transition state of the gas-phase protolysis Ni(CH2CHCH2)Cp + PH3 → Ni(PH2)Cp + CH3CHCH2, triplet path by ωB97X-D3(BJ) => bond-breaking Ni···C distance 2.16 Å, Mayer bond order of the scissile nickel–carbon bond 0.71, bond-breaking H···P distance 1.69 Å, Mayer bond order of the scissile hydrogen–phosphorus bond 0.51, d(Ni–P) of the forming bond 2.29 Å, Mayer bond index for the forming Ni-P bond 0.77